DFT results

Task: estimate the r2SCAN with spin–orbit coupling result for hole carriers in orthorhombic Cu₃S₂Te₂V [Cmm2] (remark: The undoped crystal's own electrons and holes change the coefficient by 10 μV/K or more up to 10¹⁸ per cm³ at 600 K and up to 10¹⁹ at 900 K, and the second set's often at heavier doping and lower temperature too. Those values hang on the gap, and on giving electrons and holes the same relaxation time. r2SCAN usually makes a gap too narrow).
Answer: highest power factor over relaxation time (with a coefficient of at least 100 microvolt per K, 300 K) 2.8 ×10¹⁰ W/(m K² s) and highest power factor over relaxation time (with a coefficient of at least 100 microvolt per K, 600 K) 20 ×10¹⁰ W/(m K² s)

Task: estimate the r2SCAN with spin–orbit coupling result for electrons in SrTaAsO6 [P312].
Answer: highest power factor over relaxation time (300 K) 4.0 ×10¹⁰ W/(m K² s), highest power factor over relaxation time (600 K) 11 ×10¹⁰ W/(m K² s) and highest power factor over relaxation time (900 K) 20 ×10¹⁰ W/(m K² s)

Task: estimate the r2SCAN with spin–orbit coupling result for electrons in perovskite KMgF3 [Pm-3m].
Answer: highest power factor over relaxation time (300 K) 3.0 ×10¹⁰ W/(m K² s), highest power factor over relaxation time (600 K) 8.5 ×10¹⁰ W/(m K² s) and highest power factor over relaxation time (900 K) 15 ×10¹⁰ W/(m K² s)

Q: What does HSE06 with spin–orbit coupling give for holes in CaGaO(BO3) [Ccc2] (remark: The holes are so heavy that they may hop rather than move in bands, which the calculation assumes)?
A: The highest power factor over relaxation time (300 K) is 7.7 ×10¹⁰ W/(m K² s), the highest power factor over relaxation time (600 K) is 11 ×10¹⁰ W/(m K² s) and the highest power factor over relaxation time (900 K) is 11 ×10¹⁰ W/(m K² s).

Task: estimate the HSE06 with spin–orbit coupling result for hole carriers in tetragonal O₇SnSrTa₂ [I4̄m2].
Answer: highest power factor over relaxation time (300 K) 5.6 ×10¹⁰ W/(m K² s), highest power factor over relaxation time (600 K) 11 ×10¹⁰ W/(m K² s) and highest power factor over relaxation time (900 K) 16 ×10¹⁰ W/(m K² s)

Q: What does r2SCAN with spin–orbit coupling give for n-type carriers in rhombohedral Ba₃In₄O₉ [R32]?
A: The highest power factor over relaxation time (300 K) is 2.2 ×10¹⁰ W/(m K² s), the highest power factor over relaxation time (600 K) is 6.0 ×10¹⁰ W/(m K² s) and the highest power factor over relaxation time (900 K) is 11 ×10¹⁰ W/(m K² s).

Task: estimate the r2SCAN with spin–orbit coupling result for hole carriers in rhombohedral Bi [R3̄m] (remark: The undoped crystal's own electrons and holes change the coefficient by 10 μV/K or more up to 10¹⁹ per cm³ at 300 K, up to 10²⁰ at 600 K and up to 10²⁰ at 900 K, and the second set's often at heavier doping and lower temperature too. Those values, of which some even have their sign reversed, hang on the overlap, and on giving electrons and holes the same relaxation time. r2SCAN can close a real gap. HSE06 gives these bands no gap).
Answer: highest power factor over relaxation time (300 K) 63 ×10¹⁰ W/(m K² s), highest power factor over relaxation time (600 K) 150 ×10¹⁰ W/(m K² s) and highest power factor over relaxation time (900 K) 210 ×10¹⁰ W/(m K² s)

Q: What does HSE06 with spin–orbit coupling give for hole carriers in cubic BH₁₀Li₄N₃ [I2₁3] (remark: The holes are so heavy that they may hop rather than move in bands, which the calculation assumes)?
A: The highest power factor over relaxation time (300 K) is 5.5 ×10¹⁰ W/(m K² s), the highest power factor over relaxation time (600 K) is 7.1 ×10¹⁰ W/(m K² s) and the highest power factor over relaxation time (900 K) is 7.5 ×10¹⁰ W/(m K² s).

Task: estimate the r2SCAN with spin–orbit coupling result for n-type carriers in tetragonal Bi₂OSSr₅ [P4/mmm] (remark: The undoped crystal's own electrons and holes change the coefficient by 10 μV/K or more up to 10¹⁸ per cm³ at 900 K, and the second set's often at heavier doping and lower temperature too. Those values hang on the gap, and on giving electrons and holes the same relaxation time. r2SCAN usually makes a gap too narrow. HSE06 gives these bands a gap of 0.90 eV).
Answer: highest power factor over relaxation time (with a coefficient of at least 100 microvolt per K, 300 K) 3.2 ×10¹⁰ W/(m K² s), highest power factor over relaxation time (with a coefficient of at least 100 microvolt per K, 600 K) 12 ×10¹⁰ W/(m K² s) and highest power factor over relaxation time (with a coefficient of at least 100 microvolt per K, 900 K) 35 ×10¹⁰ W/(m K² s)

Q: What does HSE06 with spin–orbit coupling give for n-type carriers in trigonal MgO₉Sr₃Ta₂ [P3̄m1]?
A: The highest power factor over relaxation time (300 K) is 7.9 ×10¹⁰ W/(m K² s), the highest power factor over relaxation time (600 K) is 28 ×10¹⁰ W/(m K² s) and the highest power factor over relaxation time (900 K) is 50 ×10¹⁰ W/(m K² s).

Task: estimate the r2SCAN with spin–orbit coupling result for hole carriers in orthorhombic GeHfTe₄ [Cmc2₁] (remark: The undoped crystal's own electrons and holes change the coefficient by 10 μV/K or more up to 10¹⁸ per cm³ at 600 K and up to 10¹⁹ at 900 K, and the second set's often at heavier doping and lower temperature too. Those values hang on the gap, and on giving electrons and holes the same relaxation time. r2SCAN usually makes a gap too narrow. HSE06 gives these bands a gap of 0.64 eV).
Answer: highest power factor over relaxation time (300 K) 4.4 ×10¹⁰ W/(m K² s), highest power factor over relaxation time (600 K) 12 ×10¹⁰ W/(m K² s) and highest power factor over relaxation time (900 K) 20 ×10¹⁰ W/(m K² s)

Task: estimate the r2SCAN with spin–orbit coupling result for n-type carriers in monoclinic Cu₂SeTe₂Zr [C2/m] (remark: The undoped crystal's own electrons and holes change the coefficient by 10 μV/K or more up to 10¹⁸ per cm³ at 300 K, up to 10¹⁹ at 600 K and up to 10²⁰ at 900 K, and the second set's often at heavier doping and lower temperature too. Those values, of which some even have their sign reversed, hang on the gap, and on giving electrons and holes the same relaxation time. r2SCAN usually makes a gap too narrow. HSE06 gives these bands a gap of 0.60 eV).
Answer: highest power factor over relaxation time (300 K) 6.9 ×10¹⁰ W/(m K² s), highest power factor over relaxation time (600 K) 16 ×10¹⁰ W/(m K² s) and highest power factor over relaxation time (900 K) 21 ×10¹⁰ W/(m K² s)

Q: What does HSE06 with spin–orbit coupling give for hole carriers in tetragonal Ag₂BeSe₄Sn [I4̄]?
A: The highest power factor over relaxation time (with a coefficient of at least 100 microvolt per K, 300 K) is 10 ×10¹⁰ W/(m K² s).

Q: What does HSE06 with spin–orbit coupling give for n-type carriers in rhombohedral ordered Mg₀.₅Zn₀.₅Se [R3m]?
A: The highest power factor over relaxation time (300 K) is 1.7 ×10¹⁰ W/(m K² s), the highest power factor over relaxation time (600 K) is 4.5 ×10¹⁰ W/(m K² s) and the highest power factor over relaxation time (900 K) is 8.1 ×10¹⁰ W/(m K² s).

Q: What does r2SCAN with spin–orbit coupling give for hole carriers in triclinic In₄O₁₂Sn₃ [P1] (remark: The holes are so heavy that they may hop rather than move in bands, which the calculation assumes)?
A: The highest power factor over relaxation time (300 K) is 10 ×10¹⁰ W/(m K² s), the highest power factor over relaxation time (600 K) is 11 ×10¹⁰ W/(m K² s) and the highest power factor over relaxation time (900 K) is 10 ×10¹⁰ W/(m K² s).

Task: estimate the r2SCAN with spin–orbit coupling result for hole carriers in trigonal CeLi₂N₂ [P3̄m1] (remark: The undoped crystal's own electrons and holes change the coefficient by 10 μV/K or more up to 10¹⁸ per cm³ at 900 K, and the second set's often at heavier doping and lower temperature too. Those values hang on the gap, and on giving electrons and holes the same relaxation time. r2SCAN usually makes a gap too narrow. HSE06 gives these bands a gap of 2.68 eV).
Answer: highest power factor over relaxation time (300 K) 13 ×10¹⁰ W/(m K² s), highest power factor over relaxation time (600 K) 45 ×10¹⁰ W/(m K² s) and highest power factor over relaxation time (900 K) 68 ×10¹⁰ W/(m K² s)

Task: estimate the r2SCAN with spin–orbit coupling result for holes in Mg2AlSbO6 [R3].
Answer: highest power factor over relaxation time (300 K) 20 ×10¹⁰ W/(m K² s), highest power factor over relaxation time (600 K) 37 ×10¹⁰ W/(m K² s) and highest power factor over relaxation time (900 K) 42 ×10¹⁰ W/(m K² s)

Task: estimate the HSE06 with spin–orbit coupling result for hole carriers in orthorhombic Se₃Y₂ [Fddd].
Answer: highest power factor over relaxation time (300 K) 5.7 ×10¹⁰ W/(m K² s), highest power factor over relaxation time (600 K) 14 ×10¹⁰ W/(m K² s) and highest power factor over relaxation time (900 K) 22 ×10¹⁰ W/(m K² s)

Task: estimate the r2SCAN with spin–orbit coupling result for n-type carriers in tetragonal AlSe₂Tl [I4/mcm] (remark: The undoped crystal's own electrons and holes change the coefficient by 10 μV/K or more up to 10¹⁸ per cm³ at 900 K, and the second set's often at heavier doping and lower temperature too. Those values hang on the gap, and on giving electrons and holes the same relaxation time. r2SCAN usually makes a gap too narrow. HSE06 gives these bands a gap of 0.79 eV).
Answer: highest power factor over relaxation time (with a coefficient of at least 100 microvolt per K, 300 K) 2.6 ×10¹⁰ W/(m K² s), highest power factor over relaxation time (with a coefficient of at least 100 microvolt per K, 600 K) 9.0 ×10¹⁰ W/(m K² s) and highest power factor over relaxation time (with a coefficient of at least 100 microvolt per K, 900 K) 20 ×10¹⁰ W/(m K² s)

Q: What does r2SCAN with spin–orbit coupling give for electrons in HgCdS2 [R3m] (remark: The undoped crystal's own electrons and holes change the coefficient by 10 μV/K or more up to 10¹⁸ per cm³ at 900 K, and the second set's often at heavier doping and lower temperature too. Those values hang on the gap, and on giving electrons and holes the same relaxation time. r2SCAN usually makes a gap too narrow. HSE06 gives these bands a gap of 1.11 eV)?
A: The highest power factor over relaxation time (300 K) is 1.0 ×10¹⁰ W/(m K² s), the highest power factor over relaxation time (600 K) is 2.8 ×10¹⁰ W/(m K² s) and the highest power factor over relaxation time (900 K) is 5.3 ×10¹⁰ W/(m K² s).

Q: What does r2SCAN with spin–orbit coupling give for holes in Cs3HSe2O8 [C2/m] (remark: The holes are so heavy that they may hop rather than move in bands, which the calculation assumes)?
A: The highest power factor over relaxation time (300 K) is 7.5 ×10¹⁰ W/(m K² s), the highest power factor over relaxation time (600 K) is 7.3 ×10¹⁰ W/(m K² s) and the highest power factor over relaxation time (900 K) is 6.5 ×10¹⁰ W/(m K² s).

Task: estimate the r2SCAN with spin–orbit coupling result for hole carriers in tetragonal AgCd₂GaSe₄ [I4̄2m] (remark: The undoped crystal's own electrons and holes change the coefficient by 10 μV/K or more up to 10¹⁸ per cm³ at 900 K, and the second set's often at heavier doping and lower temperature too. Those values hang on the gap, and on giving electrons and holes the same relaxation time. r2SCAN usually makes a gap too narrow. HSE06 gives these bands a gap of 1.39 eV).
Answer: highest power factor over relaxation time (300 K) 9.0 ×10¹⁰ W/(m K² s), highest power factor over relaxation time (600 K) 26 ×10¹⁰ W/(m K² s) and highest power factor over relaxation time (900 K) 40 ×10¹⁰ W/(m K² s)

Task: estimate the HSE06 with spin–orbit coupling result for hole carriers in monoclinic Mg₅O₆Zn [C2/m].
Answer: highest power factor over relaxation time (with a coefficient of at least 100 microvolt per K, 300 K) 8.0 ×10¹⁰ W/(m K² s)

Q: What does HSE06 with spin–orbit coupling give for holes in Ba5SrTe6 [C2/m]?
A: The highest power factor over relaxation time (with a coefficient of at least 100 microvolt per K, 600 K) is 19 ×10¹⁰ W/(m K² s).